Computed values

BaO6SrZr2 [Amm2, #38], +2.25% shear strain between [100] and [010] by GGA-PBEsol -> electron band mass 0.52 m_e
Al2N3Sc [P3m1, #156] by r²SCAN -> electron band mass 0.87 m_e
ordered Cd0.75Zn0.25Se [P2_1, #4] by r²SCAN+D4 -> electron band mass 0.10 m_e
B5GaN6 [P-62m, #189], -0.8% biaxial strain in the (11-20) plane by GFN1-xTB (tight binding) (remark: doubtful: it relaxed to a cell whose proportions differ from the given one's by over 8%) -> electron band mass 1.23 m_e
Li2NbO6Ta [C2, #5], +1% biaxial strain in the (100) plane by DFT-LDA -> electron band mass 2.28 m_e
Ge2O6TiZr [P4/mmm, #123] by DFT-LDA -> electron band mass 0.26 m_e
MgBi2TiS6 [R3] by vdW-DF-cx -> electron band mass 1.08 m_e
Ba3O9Ti2Zr [Pmm2, #25] by r²SCAN -> electron band mass 0.82 m_e